Calculated properties

Crystal; Case; Theory; Remark; Quadrupole coupling C_Q of ⁷¹Ga [MHz]; Field-gradient asymmetry η
InGaZnO4 in the amorphous state; "Ga atom (with a share of the trapped electrons; neighbours O at 1.88, 1.89 and 1.90 Å; nearest metal Ga at 2.60 Å; 1.56 Å from the defect) at an O vacancy (charge 0; the missing O was bonded to 2 Ga and 1 Zn; nearest metals Ga at 1.6 Å, Ga at 1.6 Å, Zn at 2.0 Å, Zn at 3.8 Å and In at 3.8 Å)"; r2SCAN; "such values missed their lab check; a learned potential made the glass"; 13.3; 0.29